Q: What does PBEsol+SOC give for the point defect Vac_{U} (q = 0) in UV₂ (Fd3̄m) (24-site supercell, μ_V at the V-rich limit)?
A: The formation energy is 4.98 eV.

Task: estimate the r2SCAN result for the point defect Co_{Si} (q = 0) in HfCoSi (Pnma) (24-atom cell, chemical potentials of the pure elements).
Answer: formation energy 2.53 eV

Q: What does PBEsol give for the point defect Cuᵢ (q = 0) in lanthanum orthophosphate (P6₂22) (36-atom cell, chemical potentials of the pure elements)?
A: The formation energy is 3.54 eV.

Task: estimate the LAK result for a neutral Al vacancy (site 5 of 6) in Al2O3 (Pm) (30-atom cell, Al-rich) (remark: doubtful: it includes the strain energy of another functional's geometry).
Answer: formation energy 11.85 eV

Task: estimate the r2SCAN result for a neutral V vacancy in Zr2VPt (P4/mmm) (32-atom cell, from the pure elements) (remark: doubtful: the cells may be in different spin or electronic states, so their differences needn't come from the stated change).
Answer: formation energy -0.59 eV

Task: estimate the r2SCAN result for the point defect V_{Al} (q = 0) in RbAlC₂O₆ (R3̄) (40-atom cell, chemical potentials of the pure elements).
Answer: formation energy 13.12 eV

Task: estimate the r2SCAN result for the point defect P_{Ga} (q = 0) (site 2 of 2) in In₃Ga₃Al₂P₈ (P4̄) (32-atom cell, chemical potentials of the pure elements).
Answer: formation energy 2.96 eV

Task: estimate the r²SCAN+D3(BJ) result for the point defect P_{Sb} (q = 0) in In₄P₃Sb (R3m) (32-atom cell, chemical potentials of the pure elements).
Answer: formation energy -0.56 eV

Q: What does PBEsol give for the point defect Hf_{Te} (q = 0) (site 5 of 5) in a sheet of hafnium pentatelluride (30-site supercell, μ_Hf at the Hf-rich limit) (remark: doubtful: a label or description may not fit the structure that was computed)?
A: The formation energy is -0.47 eV.

Task: estimate the SCAN+rVV10 result for a neutral Rb vacancy (12-fold site) in Rb5H3Cl2 (C2/m) (30-atom cell, from the pure elements) (remark: doubtful: it includes the strain energy of another functional's geometry).
Answer: formation energy 3.23 eV

Q: What does LDA give for the point defect V_{Cu} (q = 0) in CoNi₂CuAl₄ (R3̄m) (32-atom cell, chemical potentials of the pure elements) (remark: doubtful: it includes the strain energy of another functional's geometry)?
A: The formation energy is 0.32 eV.

Q: What does HSE06 give for the point defect V_{S} (q = 0) (site 2 of 3) in Pb₂Sn₄S₃Se₃ (P3m1) (36-atom cell, chemical potentials of the pure elements) (remark: doubtful: it includes the strain energy of another functional's geometry)?
A: The formation energy is 1.57 eV.